At the mBJ level, Sn<sub>3</sub>Ge<sub>3</sub>Se<sub>2</sub>Te<sub>4</sub> [No. 8] (under an applied pressure of 1.5 GPa) shows a calculated lowest direct bandgap of 0.464 eV.
According to HSE12s, Sc4Ga3N7 [R3m] has a calculated lowest direct bandgap of 2.498 eV and a hole effective mass (harmonic mean over directions) of 0.674 mₑ.